| formula | symmetry | system | method | intermediate eigenvalue of the elastic dipole tensor [eV] | maximum principal value of the elastic dipole Pij [eV] |
|---|---|---|---|---|---|
| Mo | Im-3m | S substitutional (S_Mo), 108-atom host supercell | DFT-r2SCAN | -4.1 | -4.1 |